DFT results

monoclinic ZrO2, C_O center, charge +3, spin 1/2, on the O site with 3 Zr at a mean 2.09 Å, about C1 symmetry, nucleus: Zr with 7 O at 2.09 to 2.23 Å, 2.92 Å from the atom with the most spin / DD-PBE0 on HSE06 geometries / quadrupole coupling eQVzz/h of ⁹¹Zr: 26.7 MHz / net spin on the atom (in its Voronoi cell): 0.009 electrons
HfZrO4 (#7), V_Hf center, polar orthorhombic phase, Hf and Zr in alternate (001) planes, charge -3, spin 1/2, about C1 symmetry, nucleus: Zr with 7 O at 2.03 to 2.31 Å, 4.14 Å from the atom with the most spin / DD-PBE0 on HSE06 geometries (remark: this charge is never the stable one) / quadrupole coupling eQVzz/h of ⁹¹Zr: 23.8 MHz / net spin on the atom (in its Voronoi cell): 0.008 electrons